First-principles data

compound; symmetry; theory; result
CaLa3Mn4O10; Pc; r2SCAN+U shifted to the HSE06 gap; "refractive index at 589 nm (along a) 2.41; refractive index at 589 nm (along b) 2.65; refractive index at 589 nm (perpendicular to the ab plane) 2.11"
Cu3Zn3Ga; Cmmm; r²SCAN; "states at the Fermi level per eV per atom of its element (Cu 3d) 0.075; states at the Fermi level per eV per atom of its element (Zn 3d) 0.007; states at the Fermi level per eV per atom of its element (Ga 4s) 0.060; states at the Fermi level per eV per atom of its element (Ga 4p) 0.40"
Ac2O3; P-3m1; r2SCAN with spin–orbit coupling; "valence spin splitting 0.00 meV; valence spin splitting coefficient α 0.00 eV Å; conduction spin splitting 0.00 meV; conduction spin splitting coefficient α 0.00 eV Å"
Hf2Ag3; P4/nmm; r²SCAN; electrons outside the atoms per formula unit 0.06
Rb3UO4; Cmmm; r2SCAN+U; "electron mass (along c) 0.70 m_e; electron mass (along a) 0.89 m_e; electron mass (along b) 1.0 m_e"
Y6ZnSe2S3; C2/m; r²SCAN; "permittivity at 633 nm (ε1) -1.9; permittivity at 633 nm (ε2) 9.5"
Cs2RbCdF6; Fm-3m; r²SCAN; "site moments (Cd) 0.20 μB; site moments (F) 0.13 μB"
Sr2MgPtO6; R-3; r²SCAN; "colour CIELAB (L*) 30; colour CIELAB (a*) 8; colour CIELAB (b*) 0.00; colour CIELAB (C*) 8"
Na2NpS3; C2/m; r²SCAN; electron mass (along a) 4.6 m_e
ScTi2NiCu2Al3; Amm2; r²SCAN; "electrons per atom (filled shells, Cu 3d) 9.6; band centre from the Fermi level (filled shells, Cu 3d) -3.62 eV; electrons per atom (filled shells, Al 3p) 2.6; band centre from the Fermi level (filled shells, Al 3p) -3.04 eV"
ordered TiGa0.5Al2.5; Pbam; r²SCAN; resistivity times mean free path along worst axis 12.1 ×10⁻¹⁶ Ω m²
YMn2Ga2C; P4/mmm; r²SCAN; "electrons per atom (filled shells, Y 4d) 2.1; band centre from the Fermi level (filled shells, Y 4d) -2.74 eV; electrons per atom (filled shells, Mn 3d) 5.6; band centre from the Fermi level (filled shells, Mn 3d) -2.90 eV; electrons per atom (filled shells, Ga 4s) 1.1; band centre from the Fermi level (filled shells, Ga 4s) -7.28 eV"
Sc3NS2; P-3m1; r²SCAN; resistivity times mean free path along worst axis 15.3 ×10⁻¹⁶ Ω m²
Tl2FeF5; P4/mmm; r2SCAN+U; sizes of spin moments (with spin-orbit coupling, Fe) 4.04 μB
KLiUTe3; Cmcm; r2SCAN+rVV10; "energy above hull 11 meV/atom; cohesive energy 3.84 eV/atom; density 5.64 g/cm³; formation energy with spin-orbit coupling -1.162 eV/atom"
Mg2Ir2In; P4/mbm; r²SCAN; "field gradient Vzz (Mg) 2.25 ×10²¹ V/m²; field gradient's asymmetry (Mg) 0.53; quadrupole coupling size (Mg) 10.8 MHz; highest NQR line (Mg) 3.09 MHz; field gradient Vzz (In) 31.1 ×10²¹ V/m²; field gradient's asymmetry (In) 0.00"